DFT results

With PBEsol ΔSCF on r²SCAN geometries, we obtain for substitutional P on the Ge site neighboring a Ge-site vacancy in hexagonal germanium dioxide (charge -3, atom: P with 4 O at 1.47 to 1.60 Å, part of the defect) (remark: such values missed their lab check, which had only other elements) a P 2p BE shift referenced to the phosphorus-on-germanium defect with charge +1 of -3.54 eV.
Calculations on CH3CH2I* → C2H5* + I* on Mo(110) precovered with 4.5 N(CH3)2/nm² (in-plane cell area 1.12 nm²) with harmonic transition-state theory on optB88-vdW//rev-vdW-DF2 (remark: the same calculation in rev-vdW-DF2 missed its lab check on clean surfaces' barriers; the layer rearranges into a higher form than its reference, and a lower one may exist; the barrier may be too low, as DFT didn't follow the whole path) yield a base-10 logarithm of the per-site reverse rate constant in s⁻¹ at 300 °C and unit coverages of 0.3.
Calculations on the etch step (*Ge)2(*GeH)GeCl + HF(g) → (*Ge)2GeClF + *GeH2 (HF breaking the Ge-Ge dimer bond) on H-Ge(100) surface (2×1, 1 H on each dimer atom) (simulation cell of 1.28 nm²) with transition-state theory on HSE06-D3(BJ)//r²SCAN+rVV10 (remark: r2SCAN+rVV10 missed its lab check on barriers) yield a common logarithm of the rate in s⁻¹ per empty site for crossing the barrier from the gas at 1 Torr and 25 °C of -17.7, a common logarithm of the rate in s⁻¹ per empty site for crossing the barrier from the gas at 1 Torr and 250 °C of -8.7, a common logarithm of the rate in s⁻¹ per empty site for crossing the barrier from the gas at 1 Torr and 600 °C of -3.8, a log10 of the rate constant in s⁻¹ for reaction from the adsorbed state at 25 °C of -13.1, a log10 of the rate constant in s⁻¹ for reaction from the adsorbed state at 250 °C of -2.1 and a log10 of the rate constant in s⁻¹ for reaction from the adsorbed state at 600 °C of 3.7.
With PBEsol + harmonic transition-state theory on rescaled r²SCAN geometries and vibrations, we obtain for interstitial Br (Br(i)) diffusion in platinum (Pt) (No. 225) (in 1 bar HBr + 1 bar H2, dilute limit assumed, compound phases excluded) (remark: not checked against measurements; run without spin, though r2SCAN would give the crystal moments; the small cell strains the interstitial, raising its energy; the small cell strains the saddle, raising its energy) a log10 permeability in atoms/(m·s) at 100 °C of -90.6, a log10 permeability in atoms/(m·s) at 400 °C of -42.6 and a log10 permeability in atoms/(m·s) at 800 °C of -20.3.
With harmonic transition-state theory on RPBE//rev-vdW-DF2, we obtain for the reaction Ir(C2H4)2(Cp)* → Ir(C2H4)(Cp)* + C2H4* on Ir(211) precovered with 4.4 CO per nm² (1.82 nm² cell) (remark: the barrier may be far too high, as the path may not begin at the reactant's lowest pose; any barrier to entering the layer is left out) a log₁₀ of the reaction probability per gas-surface collision at 300 °C, without blocking by the layer of -14.1.
With RPBE on r²SCAN+rVV10 geometries, we obtain for GaSe monolayer, free-standing, with one top-side Se point vacancy and one Sr atom (remark: not checked against measurements; from below, a trap on the path costs more to leave) an energy barrier for penetration through the sheet from above, measured from the landing site of 1.25 eV and an activation energy for passing through the sheet from below, starting from the landing site of 1.00 eV.
Calculations on an In atom (bonded to 5 O and 1 H; to 5 O without the defect; 1.96 Å from the defect) at interstitial H (charge -1; as H on metal; nearest metals Zn at 1.8 Å, In at 2.0 Å, Zn at 2.8 Å, Zn at 3.0 Å and In at 3.0 Å) in amorphous indium zinc oxide with an atomic In:Zn ratio of 1:2 with LAK on r²SCAN geometries (remark: such values missed their lab check, which had only other elements; a learned potential made the glass; usually not the lowest form at this charge) yield a ¹¹⁵In quadrupole coupling C_Q (eQV_zz/h) of -123 MHz.
Calculations on an O atom (bonded to 3 In and 1 Zn; 3.51 Å from the defect) at interstitial H (charge -1; as a hydroxyl; nearest metals Ga at 2.7 Å, Zn at 2.7 Å, In at 2.8 Å, In at 3.0 Å and In at 3.2 Å) in amorphous In-Ga-Zn-O (In:Ga:Zn = 10:1:1) with DFT (r2SCAN) (remark: such values missed their lab check; a learned potential made the glass; it may ionize in a larger cell; metals trap two of the electrons, and in HSE06 such forms are almost never as stable as charge +1; includes a lasting rearrangement of the glass) yield a ¹⁷O quadrupole coupling C_Q (eQV_zz/h) of -1.51 MHz and a quadrupolar asymmetry of 0.81.
Calculations on the band of the O-H stretch of OH bonded to Si (one mode per cell) at the reacting site after the step O-HfI3* + H2O → O-HfI2(OH)* + HI (earlier: HfI4 binds at O-H and loses I as HI) on α-cristobalite SiO2(101) slab bearing 4.9 single silanols (≡Si-OH) per square nanometer of surface (in-plane cell area of 1.6 nm²) with DFT (PBEsol) (remark: not checked against measurements; the product may have lower forms; rough, from few k-points) yield an integrated IR absorption intensity per cell, summed over both in-plane polarisations of 420 km/mol.
Calculations on the second transition-state structure for breaking the Si-O bond between Si(OH)3 and OSi(OH)3 in a SiO2 cluster model through acid hydrolysis by H3O⁺ in aqueous solution (6 further explicit waters, etchant at 1 mol/L, associative path; at this point: Si-O breaks and 2 H transfers) with B3LYP-D4/C-PCM yield a Si–O_LG distance (LG: leaving group) of 1.993 Å and an abs(ν_imag) of 132 1/cm.
With rev-vdW-DF2, we obtain for Cu(acac)2 adsorbed on Al-terminated θ-CuAl2(001) precovered with 16.4 H per nm² (1.83 nm² cell, acac: acetylacetonate) (remark: the surface itself rearranges; the layer rearranges into a higher form than its reference, and a lower one may exist; may include a further rebuilding of the surface) a net Bader charge of the adsorbate of -1.90 e, an adsorption-induced work function shift Δφ of -1.45 eV and a maximum harmonic vibrational wavenumber of the adsorbate of 3112 1/cm.
With HSE06 on r²SCAN+rVV10 geometries, we obtain for magnesium-doped Hf0.5Zr0.5O2 in the polar Pca2_1 phase, Mg on 6.25% of cation sites with compensating V_O on 3.12% of O sites (film orientation (001), +2% biaxial strain, single quasi-random Hf15Zr15Mg2O62 supercell, lowest unconstrained path located for switching 32 formula units) (remark: not checked against measurements) a ferroelectric switching barrier of 17.5 meV per formula unit.